HSE06-D3(BJ)//r²SCAN+rVV10 predicts that the reaction O-H* + VCp2 → O-V(C5H5)* + CpH (first ligand exchange) on low-cristobalite SiO2(101) with 4.9 single silanol groups per square nanometre (surface supercell of 1.63 nm²) (remark: r2SCAN+rVV10 missed its lab check on barriers; a second program differs on some of this step's energies) has an E_a from the adsorbed state of 1.21 eV, a relative energy of the transition state (zero = separated reactants) of 0.40 eV, an activation energy of the reverse reaction starting from the adsorbed products of 0.67 eV and a maximum uphill energy along the full pathway through desorption, from any state to any later one of 1.63 eV.